Within r2SCAN+rVV10, an F atom (bonded to Hf of the surface) of reacted NF3 (split into FNO (with O from the slab, with no bond to the surface) and 2 × F (on Hf)) on hydroxylated (-111) facet of m-HfO2 bearing 2.3 terminal and 2.3 bridging OH groups plus 2.3 adsorbed H2O per nm² (adsorbed at an areal density of 0.76/nm²) (remark: other products may be lower) is found to have a bond length F-Hf (to the surface) of 1.98 Å and a height above the adsorbate-free surface's top heavy atom of 0.0 Å.